* LaLuTa2(PO4)4(SO4)2 (P1): hybrid DFT (HSE06) energy of formation -2.50 eV/atom
* MgFeIr (Imma): DFT (r2SCAN) volume 15.4 Å³/atom
* alpha-SnTe: DFT (r2SCAN) energy of formation -0.27 eV/atom; vs measured: SnTe (cubic, Fm-3m): formation enthalpy = -61 kJ/mol
* Y20FeSi11 (Amm2): DFT (r2SCAN) largest atomic moment 2.69 μB, magnetisation 0.00 T, size of the spin polarisation at Fermi level 0.00 %, lead of parallel spins over the best other order -5 meV per magnetic atom